tetragonal V₅Ru₃ (P4/mmm)
functional: TPSS
computed band gap: 0.0 eV

orthorhombic Mn₂AlGaGe₂ (Imma), NSP calculation
functional: AM05
remark: doubtful: it includes the strain energy of another functional's geometry
total energy relative to the ferromagnetically initialized calculation: 155.1 meV per Mn atom

rhombohedral Ta₂W₃Mo₂ (R3̄m), (0001) biaxial strain, ε = -1%
functional: r2SCAN+SOC
electronic DOS in a window of about ±0.2 eV centered on the Fermi energy: 0.357 states/eV per atom

tetragonal Sr₂Pt₄Si₃ (I4̄m2), (100) biaxial strain, ε = -2%
functional: r2SCAN
length of lattice vector c: 19.70 Å
density: 10.01 g/cm3
mean distance to the closest neighbouring atom: 2.570 Å
shortest bond length from Si to its first coordination sphere: 2.355 Å
maximum first-shell Si–neighbour separation r_max: 2.588 Å
ε_zz (z normal to the (100) plane): 2.389 %

monoclinic BaCoSeSO₈ (Cm), all spins aligned parallel
functional: PBEsol
volume per atom: 14 Å^3/atom

monoclinic ZnCdVN₃ (Cm), using the ZnCdTaN₃ cell parameters
functional: HSE06
absorption edge at α = 10 μm⁻¹: 2.888 eV
R(589 nm): 24.94 %
n(589 nm): 2.995
k at 589 nm: 0.000
n(193 nm): 2.019
k at 193 nm: 1.779

cubic K₂TaNbO₆ (Fm3̄m)
functional: HSE06
remark: doubtful: it includes the strain energy of another functional's geometry
formation energy from the elements: -2.7 eV/atom

tetragonal NbRu₅Al₄ (P4/mmm), at 6 GPa
functional: PET-OMAD-S (machine-learned potential)
volume per atom: 13 Å^3/atom

Co2AlIn (P-3m1)
functional: PBEsol
volume per atom: 13 Å^3/atom

SnGe3Si6 (I-4m2)
functional: MS1
effective mass of electrons: 0.28 m0

orthorhombic Ca₄PbBi₂O₂ (Pmm2)
functional: r2SCAN
directionally averaged hole effective mass (harmonic mean): 0.507 m0

orthorhombic ordered ZnS₀.₂₅Se₀.₇₅ (Amm2)
functional: LMBJ
directionally averaged hole effective mass (harmonic mean): 0.431 m0

TaCoSi (F-43m)
functional: r2SCAN+rVV10
median optical transition energy: 3.477 eV

rhombohedral Mn₂Fe₃Pt₃ (R3m)
functional: PBEsol
remark: doubtful: the run may have ended in a false, metastable or unconverged electronic or spin state
volume per atom: 13 Å^3/atom

monoclinic Ti₄PtS₁₀ (C2/m), (001) biaxial strain, ε = +3%
functional: r2SCAN+rVV10
energy relative to the unstrained structure: 15.84 meV atom⁻¹
average of the two in-plane principal stresses (tension taken as positive): 4.434 GPa

tetragonal BaLi₂GeS₄ (P4̄2c)
functional: PBEsol
formation energy from the elements: -1.1 eV/atom